Calculated properties

LaAl2Si2 (P-3m1) was studied in r2SCAN+rVV10, where its electronic density of states near the Fermi level (within about 0.2 eV) equals 0.361 states/eV per atom.
Within PBEsol, CuIrGa2 (Fm-3m) is found to have an electronic density of states near the Fermi level (within about 0.2 eV) of 0.405 states/eV per atom, a Fermi-surface average of v_F of 7.764 10⁵ m/s, an elastic stiffness c11 of 173.8 GPa, an elastic stiffness c12 of 181.0 GPa and an elastic stiffness c44 of 56.02 GPa.
Within PBEsol, ordered W0.5Mo0.5Rh3 (P-6m2, no. 187) is found to have an electronic density of states near the Fermi level (within about 0.2 eV) of 0.775 states/eV per atom, an arithmetic mean of the Voigt and Reuss shear moduli of 157.1 GPa, an E_VRH of 403.9 GPa, an elastic stiffness c11 of 528.5 GPa, an elastic stiffness c12 of 192.1 GPa and an elastic stiffness c13 of 201.6 GPa.
HfMgPtRu (F-43m, no. 216) was studied in AM05, where its electronic density of states near the Fermi level (within about 0.2 eV) equals 0.154 states/eV per atom and its Fermi-surface average of v_F equals 4.726 10⁵ m/s.
Within r2SCAN+SOC, AuIr2Sc4 (R-3m, no. 166) is found to have an electronic density of states near the Fermi level (within about 0.2 eV) of 0.432 states/eV per atom.
Ni2SnTi (Fm-3m, no. 225) was studied in PBEsol+SOC, where its electronic density of states near the Fermi level (within about 0.2 eV) equals 0.660 states/eV per atom.
AlBaGe2In (P3m1, no. 156) was studied in r2SCAN, where its electronic density of states near the Fermi level (within about 0.2 eV) equals 0.076 states/eV per atom.
Within HSE03, Ni2Ga2Sn (P-3m1) (-4.5% biaxial strain in the (0001) plane, other dimensions held) is found to have an electronic density of states near the Fermi level (within about 0.2 eV) of 0.190 states/eV per atom, an energy relative to the unstrained structure of 60.56 meV per atom and an average in-plane stress (tensile positive) of -16.25 GPa.